HSE06 hybrid DFT predicts that GdAuZn2Ga in I-4m2 has an E_form of -0.45 eV/atom. DFT (PBEsol) gives SrZrAs2O8 in C2/m, No. 12 (P = 8 GPa) (remark: without LO-TO splitting) a highest phonon wavenumber at q = 0 (without LO–TO splitting) of 929 cm⁻¹. DFT (PBEsol) predicts that Na3SbS2Se2 in Fmm2, No. 42 has a bulk modulus B of 21 GPa. LAK gives Al6P5As in C222 an electron band mass of 0.34 m₀. PBEsol+DMFT gives Ni2Te in Cmcm, No. 63 (+1% equibiaxial strain in (010)) a largest screened d-shell local moment in the paramagnetic phase of 0.168 Bohr magnetons, a max. instantaneous d moment of 1.012 Bohr magnetons and a quasiparticle mass enhancement of 1.585. HSE06 hybrid DFT gives Ca2LaNbO6 in I4/m, No. 87 a computed bandgap energy of 4.55 eV. DFT (PBEsol) gives HfZrVN3 in P-6m2, No. 187 a lowest optical phonon frequency at Γ (imaginary shown as negative) of 62.79 cm⁻¹, a ρ_ph(300 K) in the ab plane of 85.15 μΩ cm, a c-axis ρ_e-ph at 300 K of 67.87 μΩ cm, a λ of 0.755 and an average distance an electron travels between collisions at 300 K of 1.909 nm. HSE06 hybrid DFT gives MnCo2Sn in Fm-3m (+3% biaxial strain in the (001) plane) (remark: doubtful) an energy relative to the unstrained structure of 10.58 meV per atom and a mean in-plane stress σ_∥ (positive = tensile) of 3.310 GPa. GLLB-SC predicts that Mg2CdP2 in P3m1, No. 156 has a computed bandgap energy of 1.90 eV. MS-B86bl predicts that ZrRu6P4 in P-6m2, No. 187 has a volume of 13.6 Å³/atom. PET-OMat-S (machine-learned potential) predicts that Sc6Bi3SbTe2 in C2, No. 5 has an E_form of -0.86 eV/atom. DFT (PBEsol) gives manganese hexafluorotitanate in Fm-3m, No. 225 (-2% [111] uniaxial strain) a lowest optical phonon frequency at Γ (imaginary shown as negative) of -36.81 cm⁻¹. r2SCAN meta-GGA gives CaPdN in P4/mmm, No. 123 a calculated density of 5.462 g/cm^3, a mean distance to the closest neighbouring atom of 2.130 angstrom, a unit-cell parameter a of 3.545 angstrom, a unit cell dimension c of 3.883 angstrom and an average distance from the Pd site to its 2 nearest neighbors of 1.941 angstrom. r2SCAN meta-GGA gives Cd6S3Se2Te in P-4m2, No. 115 a volume of 28.0 Å³/atom. DFT (PBEsol) predicts that ScNbIn in I4mm, No. 107 has a (ρλ)_ab of 10.40 10⁻¹⁶ Ω m² and an out-of-plane (c-axis) ρλ product of 36.17 10⁻¹⁶ Ω m². HSE06 hybrid DFT predicts that Rb4RuO4 in C2/m, No. 12 has an E_form of -1.19 eV/atom. PET-OMat-S (machine-learned potential) gives Zr6AuSn in Pm-3, No. 200 an arithmetic mean of the Voigt and Reuss shear moduli of 59.81 GPa, a polycrystalline Young's modulus (Hill) of 151.4 GPa, an elastic modulus C11 of 230.8 GPa, an elastic modulus C12 of 46.11 GPa, an elastic modulus C44 of 44.40 GPa and a Hill-averaged Poisson ratio of 0.266. HSE06 hybrid DFT gives Sn2PbSi5 in P-42m, No. 111 a volume of 25.6 Å³/atom. PET-MAD-S 1.6 (machine-learned potential) gives CaPdGaGe in R3m an E_form of -0.63 eV/atom. GFN1-xTB (tight binding) gives silicon in Ia-3, No. 206 (+1.5% [001] uniaxial strain) a lowest optical phonon frequency at Γ (imaginary shown as negative) of 140.6 cm⁻¹. rVV10 gives Ga6Se5S in P3m1 an electron band mass of 0.08 m₀. PET-OMat-S (machine-learned potential) gives AgRhPt2Al4 in P4mm (remark: without LO-TO splitting) a highest phonon wavenumber at q = 0 (without LO–TO splitting) of 349 cm⁻¹. DFT-LDA gives Cd4Hg2S3Te2Se in Cm, No. 8 (remark: doubtful: it includes the strain energy of another functional's geometry) an E_form of -0.37 eV/atom. PET-OMat-S (machine-learned potential) predicts that copper(II) sulfide in P63mc, No. 186 (-2.4% equibiaxial strain in (0001)) has a lowest optical phonon frequency at Γ (imaginary shown as negative) of 26.82 cm⁻¹. r2SCAN meta-GGA predicts that HfWCu4 in F-43m, No. 216 has a magnetization M of 0.43 Bohr magnetons per atom. DD-RSH-CAM predicts that NaBa4CuC2O10 in I-42m, No. 121 (P = 12 GPa) has a computed lowest direct band-gap energy E_dir of 5.994 eV. DFT (PBEsol) predicts that phase III potassium nitrate has an electron band mass of 2.62 m₀. LAK predicts that YZnPO in P4/nmm has a computed bandgap energy of 1.99 eV. DFT (PBEsol) predicts that SrLaIr4 in F-43m has an E_form of -0.46 eV/atom. r2SCAN meta-GGA gives HfRhPdZn in I-4m2, No. 119 (with the lattice vectors of HfRhNiZn) a mean distance to the closest neighbouring atom of 2.678 angstrom and an average distance from the Pd site to its 12 nearest neighbors of 2.744 angstrom. DFT (PBEsol) predicts that TlInZnSiTe4 in I222, No. 23 (remark: without LO-TO splitting) has a highest phonon wavenumber at q = 0 (without LO–TO splitting) of 331 cm⁻¹. HSE06 hybrid DFT gives BiSb3Nb4O16 in P1 a computed bandgap energy of 3.50 eV.